{"compound": "ordered In0.5Al1.5O3", "space_group": "C2/m", "method": "TPSS", "computed E_gap [eV]": 3.37}
{"compound": "CrMnO2F2", "space_group": "Cmmm", "method": "r2SCAN", "computed E_gap [eV]": 0.00}
{"compound": "SrSc2S3O", "space_group": "Cmc21", "system": "+2.25% biaxial strain in the (001) plane", "method": "HSE06", "computed E_gap [eV]": 2.24}
{"compound": "Nb4TeS7", "space_group": "P3m1", "system": "+3.38% shear strain between [11-20] and [0001]", "method": "HSE06+D3(BJ)", "computed E_gap [eV]": 0.00}